DFT results

a-InGaZnO4 (cooling rate 270 K/ps), O atom (bonded to 2 Ga and 2 Zn; 3.93 Å from the defect) at an O vacancy (charge +2; the missing O was bonded to 2 In, 1 Ga and 1 Zn; nearest metals In at 2.3 Å, Zn at 2.5 Å, In at 3.0 Å, Ga at 3.3 Å and Ga at 3.4 Å) by r²SCAN (remark: such values missed their lab check; a learned potential made the glass; includes a lasting rearrangement of the glass) => NQCC C_Q for ¹⁷O 3.31 MHz, quadrupole asymmetry parameter η 0.28